DFT results

When LaCuAu (P-6m2) is calculated with DFT (r2SCAN), the shear modulus is 19.1 GPa, the E-modulus is 53.3 GPa, the Poisson's ratio σ is 0.39, the mass density is 9.79 g/cm^3, the bulk modulus of elasticity is 77.8 GPa and the universal anisotropy index A^U is 0.57.
We ran DFT (r2SCAN) on the cobalt silicide CoSi64 (P-43m, #215) and found that its total magnetic moment per atom is 0.02 μB/atom.
When the thorium technetium bromide ThTcBr (R-3m, #166) is calculated with r2SCAN+rVV10, the dNN(Tc–Tc) is 2.47 angstrom, the dNN(Th–Tc) is 2.95 angstrom and the dNN(Th–Br) is 3.13 angstrom.
When Y3Co2Ga9 intermetallic (Immm, #71) is calculated with DFT (r2SCAN), the total magnetic moment per atom is 0.00 μB/atom.
We ran DFT (r2SCAN) on EuIrIn4 intermetallic (Pmma, #51) and found that its Eu 5d orbital occupancy per atom is 1.7, its band center ε_5d − EF of occupied Eu states is -2.77 eV, its Eu 4f orbital occupancy per atom is 6.9, its band center ε_4f − EF of occupied Eu states is -0.34 eV, its Ir 5d orbital occupancy per atom is 8.1 and its band center ε_5d − EF of occupied Ir states is -2.63 eV.
We ran DFT (r2SCAN) on CaGa2SiO6 (C2/c, #15) and found that its average Ca Bader charge is 1.65 e, its average Ga Bader charge is 1.97 e, its average Si Bader charge is 3.33 e and its average O Bader charge is -1.49 e.
We ran r2SCAN+rVV10 on the rubidium gold plutonium selenide RbAuPuSe3 (Cmcm, #63) and found that its dNN(Au–Se) is 2.54 angstrom, its dNN(Pu–Se) is 2.85 angstrom and its dNN(Rb–Se) is 3.43 angstrom.
We ran hybrid DFT (HSE06) on C14H9Cl2N3O3S (P-1, #2) and found that its theoretical band gap Eg is 2.49 eV.
We ran r2SCAN+U on InMoO4 (P21/c) and found that its effective mass of electrons along the crystallographic b axis is 1.6 m₀, its me* at 13° from the (100) plane normal is 2.0 m₀ and its electron mass 13° off the c-axis is 2.8 m₀.
We ran r2SCAN+rVV10 on C13H14N2O6 (P1, #1) and found that its dNN(H–O) is 0.98 angstrom, its dNN(H–N) is 1.03 angstrom, its dNN(C–H) is 1.08 angstrom, its dNN(C–O) is 1.22 angstrom, its dNN(N–N) is 1.29 angstrom and its dNN(C–N) is 1.33 angstrom.
We ran DFT (r2SCAN) on Au2AgGe (Fm-3m) and found that its DOS at the Fermi level (SOC included) is 0.17 per eV per atom.
When the hafnium niobium nitride Hf5NbN6 (C2/m, #12) is calculated with DFT (r2SCAN), the dNN(Hf–N) is 2.20 angstrom and the dNN(Nb–N) is 2.30 angstrom.